Crystal & Method & Distance to the nearest W atom (at its lowest site) [Å] & Height above the clean surface's outermost atom (at its lowest site) [Å] & Bader charge (at its lowest site) [e] & Magnitude of its Hirshfeld spin moment (at its lowest site) [μB] \\
\hline
single gallium atom on the (110) face of tungsten & r2SCAN+rVV10 & 2.54 & 1.91 & -0.12 & 0.00 \\